Calculated properties

Sr4MgZn2 in R-3m by r2SCAN → absorption of a small sphere in water (400 to 700 nm) 38 μm²/μm³, absorption of a small sphere in water (700 to 1350 nm) 8.8 μm²/μm³
Ag3Zn3Al in P63/m by r2SCAN → absorption of a small sphere in water (400 to 700 nm) 13 μm²/μm³, absorption of a small sphere in water (700 to 1350 nm) 3.6 μm²/μm³
Y2Pt4CuSi3 in P-4m2 by r2SCAN → absorption of a small sphere in water (400 to 700 nm) 21 μm²/μm³, absorption of a small sphere in water (700 to 1350 nm) 6.9 μm²/μm³
Sr₂Mg₄Zn₃Ga in P4̄m2 by r2SCAN → absorption of a small sphere in water (400 to 700 nm) 25 μm²/μm³, absorption of a small sphere in water (700 to 1350 nm) 3.4 μm²/μm³
Y4SnGeN2 in P-6m2 by r2SCAN → absorption of a small sphere in water (400 to 700 nm) 22 μm²/μm³, absorption of a small sphere in water (700 to 1350 nm) 5.1 μm²/μm³
Zr₆SnTe in Pm3̄ by r2SCAN → absorption of a small sphere in water (400 to 700 nm) 16 μm²/μm³, absorption of a small sphere in water (700 to 1350 nm) 5.3 μm²/μm³
Sr2Pd3ZnSb4 in P-4m2 by r2SCAN → absorption of a small sphere in water (400 to 700 nm) 19 μm²/μm³, absorption of a small sphere in water (700 to 1350 nm) 9.9 μm²/μm³
Ta3Zn3C in Fd-3m by r2SCAN → absorption of a small sphere in water (400 to 700 nm) 13 μm²/μm³, absorption of a small sphere in water (700 to 1350 nm) 4.8 μm²/μm³
ZrNb₂Si₂ in P4/mbm by r2SCAN → absorption of a small sphere in water (400 to 700 nm) 12 μm²/μm³, absorption of a small sphere in water (700 to 1350 nm) 4.3 μm²/μm³
HoCuGe in P6₃mc by r2SCAN → absorption of a small sphere in water (400 to 700 nm) 16 μm²/μm³, absorption of a small sphere in water (700 to 1350 nm) 2.1 μm²/μm³
Pd₈ZnP₂ in C2/m by r2SCAN → absorption of a small sphere in water (400 to 700 nm) 19 μm²/μm³, absorption of a small sphere in water (700 to 1350 nm) 5.3 μm²/μm³
Sc₅Mg₂Ir₂Au in P4/mbm by r2SCAN → absorption of a small sphere in water (400 to 700 nm) 20 μm²/μm³, absorption of a small sphere in water (700 to 1350 nm) 5.0 μm²/μm³